triclinic Sc₂BiSbTe₆ (P1, triclinic) / r²SCAN+D3(BJ) / unit cell dimension a 4.220 Å / lattice parameter b 7.309 Å / c-axis length 10.52 Å
tetragonal Ba₂CoAgN (P4/mmm, tetragonal), neutral silver vacancy defect (Vac_{Ag}), 30-atom supercell / HSE06 / electronic density of states near the Fermi level (within about 0.4 eV) 0.427 states/eV per atom
tetragonal BaMgAu₂Ga (I4̄m2, tetragonal), neutral magnesium-on-gold antisite (Mg_{Au}), 25-atom supercell / HSE06 / electronic density of states near the Fermi level (within about 0.4 eV) 0.465 states/eV per atom
monoclinic ordered Mg₀.₅Cd₀.₅Te (Cm, monoclinic) / HLE16 / calculated lowest direct band-gap energy E_dir 2.338 eV
monoclinic Nb₆CS₇ (Pm, monoclinic), far configuration / r²SCAN+D3(BJ) (remark: doubtful: it includes the strain energy of another functional's geometry) / defect pairing energy (negative when pairing is favourable) -0.183 eV
orthorhombic La₄Y₂SbP₃ (Amm2, orthorhombic) / PET-OMAD-S (machine-learned potential) / GH 32.09 GPa / Hill-averaged Young's modulus 82.79 GPa / Γ-point frequency of the computational cell's topmost phonon branch 248.9 cm^-1 / enthalpy of mixing ΔH_mix from the P4/mbm end members La₂YSb₂ and La₂YP₂ 15.61 meV/atom / Poisson's ratio (Voigt–Reuss–Hill average) 0.290 / longitudinal wave velocity of the polycrystalline aggregate 4.235 km/s
orthorhombic pentatantalum trisilicide (Fmmm, orthorhombic), copper on the silicon site (Cu_{Si}) (10-fold site), on 1 of 12 sublattice sites / HSE03 / electronic density of states near the Fermi level (within about 0.4 eV) 0.245 states/eV per atom
tetragonal Hg₇STe₆ (I4̄m2, tetragonal), gold on the mercury site (Au_{Hg}) (site 4 of 4), on 1 of 14 sublattice sites / HSE06 / calculated ε(lowest unoccupied) − ε(highest occupied) 0.000 eV
tetragonal CoMg₃In (P4/mmm, tetragonal) / r2SCAN (remark: doubtful: the cell and its end members may not have kept one structure) / enthalpy of mixing ΔH_mix from the Pm3̄m end members CoIn₄ and CoMg₄ -66.33 meV/atom
tetragonal magnesium acetylide (P4₂/mnm, tetragonal), rhenium on the magnesium site (Re_{Mg}), on 1 of 16 sublattice sites / HSE06 / calculated maximum gap around the Fermi energy 1.960 eV / calculated ε(lowest unoccupied) − ε(highest occupied) 1.960 eV / net spin magnetic moment per cell 1 Bohr magnetons
cubic Pd₂AgSn (Fm3̄m, cubic), nickel on the palladium site (Ni_{Pd}), with 12.5% nickel / r2SCAN / electronic density of states near the Fermi level (within about 0.4 eV) 0.405 states/eV per atom
BaScCuTe3 (Cmcm) / MACE-MPA-0 (machine-learned potential) / mean atomic volume 30 A^3/atom
cubic MgRhCoSi (F4̄3m, cubic) / HSE06 / electronic density of states near the Fermi level (within about 0.2 eV) 0.203 states/eV per atom / mean Fermi velocity ⟨vF⟩ 5.243 10⁵ m/s
rhombohedral ordered Cd₀.₅Hg₀.₅O(112̄0) surface (R3̄m, rhombohedral), t_film = 5.2 Å / SOGGA / surface energy γ 0.5 J m⁻²
hexagonal Sr₂CaAg₆(101̄0) surface (P6/mmm, hexagonal), t_film = 14.1 Å / SCAN+rVV10 / WF 3.3 eV
namansilite (NaMnSi₂O₆), (110) surface, t_film = 12.6 Å / HISS / ionization energy 7.8 eV
SrCu2B2O6 (I4/mcm), Sb substituting for Cu, 1 in 8 / r2SCAN (remark: not the ground state; doubtful: two programs disagree under PBEsol) / net spin magnetic moment per cell 6 Bohr magnetons / highest spin magnetic moment among all atomic sites 0.627 Bohr magnetons
monoclinic TaSn₃S₈ (P2/m, monoclinic), phosphorus on the sulfur site (P_{S}) (site 1 of 4), on 1 of 16 sublattice sites / rVV10 / electronic density of states near the Fermi level (within about 0.4 eV) 0.375 states/eV per atom
YMn2Ge2 (I4/mmm) / r2SCAN (remark: doubtful) / formation energy from the elements -0.6 eV/atom
rhombohedral KNa₂BiBr₆ (R3, rhombohedral), neutral sodium vacancy defect (Vac_{Na}) (site 2 of 2), 30-atom supercell / LC-ωPBE / calculated maximum gap around the Fermi energy 4.496 eV / calculated ε(lowest unoccupied) − ε(highest occupied) 3.166 eV / net spin magnetic moment per cell 1 Bohr magnetons / highest spin magnetic moment among all atomic sites 0.182 Bohr magnetons
Y2Lu2S3O4 (Amm2) / HSE06 / calculated electronic band gap 3.1 eV
Pt2AgB (R3m), (11-20) surface, 9.1 Å film / r²SCAN+rVV10 / electronic density of states near the Fermi level (within about 0.2 eV) 0.314 states/eV per atom
tetragonal CaMn₄Al₈ (I4/mmm, tetragonal), neutral aluminum-on-manganese antisite (Al_{Mn}), 26-atom host supercell, chemical potentials taken from the elemental phases / HSE06 (remark: not the ground state; doubtful: it includes the strain energy of another functional's geometry) / formation energy E_f -1.5 eV
Hf3TaSe8 (P2/m), sheet, 1 layer / rVV10 / energy of cleavage 0.4 J m⁻²
Ti5Pt5Ge3Si2 (Imm2), neutral Pt vacancy (site 2 of 3), 30-atom cell, from the pure elements / optB88-vdW (remark: doubtful: it includes the strain energy of another functional's geometry) / formation energy E_f 3.0 eV
hexagonal ScCo₆Ge₄Si₂(101̄1) surface (P6/mmm, hexagonal), t_film = 11.2 Å / r2SCAN / electronic density of states near the Fermi level (within about 0.2 eV) 0.589 states/eV per atom
MgLa2YO (P4/mmm), neutral La vacancy, 30-atom cell / PBEsol / electronic density of states near the Fermi level (within about 0.4 eV) 0.878 states/eV per atom
rhombohedral SrAu₄CuGa₂ (R3̄m, rhombohedral) / HSE06 / electronic density of states near the Fermi level (within about 0.4 eV) 0.305 states/eV per atom
monoclinic Ba₂LaTaO₆ (C2/m, monoclinic), silver on the tantalum site (Ag_{Ta}), on 1 of 4 sublattice sites / optPBE-vdW / calculated maximum gap around the Fermi energy 2.107 eV / calculated ε(lowest unoccupied) − ε(highest occupied) 0.778 eV
RuCo2Ni2Al5 (Cm), Zn substituting for Co (14-fold site), 1 in 6 / r2SCAN (remark: doubtful: it includes the strain energy of another functional's geometry) / substitution energy E_sub 1.2 eV
hexagonal RuIr₃Co₃ (P6₃/m, hexagonal), neutral ruthenium vacancy defect (Vac_{Ru}), 28-atom supercell / HISS / electronic density of states near the Fermi level (within about 0.4 eV) 0.315 states/eV per atom / DOS spin polarization near EF 29.90 % / highest spin magnetic moment among all atomic sites 2.362 Bohr magnetons
hexagonal Y₂AuCuSi₂ (P6̄m2, hexagonal) / LDA / electronic density of states near the Fermi level (within about 0.4 eV) 0.496 states/eV per atom